Compound	Functional	Interface energy [J/m²]
ZnTe(001) covered by YB₁₂	r²SCAN	1.49